Computed values

At the r2SCAN-L level, YNi3Si2 (space group Cmmm) shows a density of states N(E) averaged over approximately E_F ± 0.2 eV of 0.598 states/eV per atom.
At the mBJ level, ordered Sc0.625Ga0.375N (space group Pmmm) shows a calculated bandgap of 1.71 eV.
According to GGA-PBEsol, BeSnP2 (beryllium tin phosphide) (space group I-42d) (remark: without LO-TO splitting) has a highest Γ-point phonon frequency of 593 cm⁻¹.
According to HSE03, Mg2Sc2Cu intermetallic (space group I4/mmm) (-1% uniaxial strain along [100]) has a density of states N(E) averaged over approximately E_F ± 0.2 eV of 0.482 states/eV per atom.
At the DFT-LDA level, Hf2MnRh intermetallic (space group P4/mmm) shows a cell volume per atom of 15.2 Å^3/atom.
According to SG4, MgO6SnTiZn (space group R3) has a hole effective mass m_h* harmonically averaged over directions of 1.487 m₀.
According to r2SCAN meta-GGA, SrCuGa3 (space group I4mm) has a calculated bandgap of 0.00 eV.
At the r2SCAN+SOC level, AlB2-type chromium diboride (+0.75% shear strain between [1-100] and [11-20]) shows a total magnetic moment per atom of 0.67 μB/atom.
At the MACE-MPA-0 (machine-learned potential) level, La4O (lanthanum oxide) (space group Pm-3m) (remark: without LO-TO splitting) shows a highest Γ-point phonon frequency of 270 cm⁻¹.
According to r2SCAN+D3(BJ), HfZr3I8 (space group R3m) has a formation energy per atom of -1.21 eV atom⁻¹.
At the GGA-PBEsol level, Cs2ThSnS4 (space group P2/m) shows a conduction-band effective mass of 0.65 m₀.
At the HISS+SOC level, AlH3Na3Sb3Sc2 (space group R3) shows a calculated smallest direct gap of 1.369 eV and a hole effective mass m_h* harmonically averaged over directions of 0.756 m₀.